First-principles data

Zn/Sb co-substituted rutile TiO$_{2}$ (1 Zn and 2 Sb per 8 f.u., each replacing one Ti), lowest arrangement found, stress-free, space group Imm2, the ideal rutile cell's axes a ≤ b by LDA (remark: not checked against measurements) -> cell length a 4.590 Å, lattice constant b 4.590 Å, c-axis lattice constant 2.995 Å, volume per formula unit 31.56 Å³, largest cell-angle deviation Δθ$_{max}$ from 90° 0.2 deg
magnesium- and tin-codoped wurtzite AlN, with 25% and 25% of cation sites occupied, respectively, stress-free, one quasi-random Al24Mg12Sn12N48 cell by r²SCAN (remark: not checked against measurements) -> a-axis lattice parameter 3.268 Å, c-axis lattice parameter 5.221 Å
zinc blende GaN with In on 33.3% of the cation sites, stress-free, one quasi-random Ga32In16N48 cell by LDA (remark: not checked against measurements) -> a-axis lattice parameter 4.615 Å
polar orthorhombic ZrO$_{2}$ (space group 29) with cation-site Ga at 6.25% and compensating O vacancies on 1.56% of the O sublattice, stress-free, one quasi-random Zr30Ga2O63 cell by r²SCAN+rVV10 (remark: not checked against measurements) -> a-axis lattice parameter 5.261 Å, b 5.051 Å, c-axis lattice parameter 5.078 Å